Calculated properties

With DFT (LDA), we obtain for AlGa2NP2 (Imm2, no. 44) (-3% biaxial strain in the (001) plane) an atomic volume of 15.8 Å³ per atom. Calculations on lutetium pyrosilicate (C2/m, no. 12) (-3% biaxial strain in the (100) plane) with PBEsol+D3(BJ) yield an energy difference ΔE with respect to the unstrained lattice of 12.72 meV atom⁻¹ and an average in-plane stress (tensile positive) of -5.564 GPa. Calculations on ordered Ga0.25Al0.75As (P3m1, no. 156) with DFT-r2SCAN yield a computed lowest direct band-gap energy E_dir of 1.584 eV. In the lab, Ga0.25Al0.75As (alloy, F-43m) shows a smallest direct gap of 2.42 eV (300 K, Schottky barrier photoresponse). Calculations on SnCs2Cl2I2 (I4/mmm, no. 139) (-0.8% biaxial strain in the (100) plane) with DFT-HSE06 yield a computed VBM–CBM gap of 2.12 eV. Experimentally, unstrained SnCs2Cl2I2 (I4/mmm) has an optical gap of 2.62 eV (powder, diffuse reflectance). Calculations on MnPSe (Pmn21) with DFT (LDA) yield a computed VBM–CBM gap of 0.25 eV. With DFT-PBEsol, we obtain for AlPtTa (F-43m, no. 216) (remark: without LO-TO splitting) a highest Γ-point phonon frequency of 292 cm⁻¹. With vdW-DF-cx, we obtain for SrAgIn (C2/m) a density of electronic states g(E) within roughly 0.2 eV on either side of the Fermi level of 0.580 states/eV per atom. Calculations on Sn2Sc6C (Fm-3m, no. 225) (on the lattice of Sc6Sn2O) with DFT-HSE06 yield a computed VBM–CBM gap of 0.00 eV. Calculations on ordered K1.5Na0.5Se (P-4m2, no. 115) with DFT-HSE06 yield an atomic volume of 35.3 Å³ per atom. With B1WC, we obtain for Ga3CuSb2Te2 (P-4m2, no. 115) a computed VBM–CBM gap of 0.70 eV. Calculations on calcium pyrotantalate (Fd-3m, no. 227) (-4.5% uniaxial strain along [111], other dimensions held) with r2SCAN+SOC yield a computed lowest direct band-gap energy E_dir of 2.687 eV. With HSEsol, we obtain for barium nickelate (P6_3mc, no. 186) a computed VBM–CBM gap of 3.19 eV.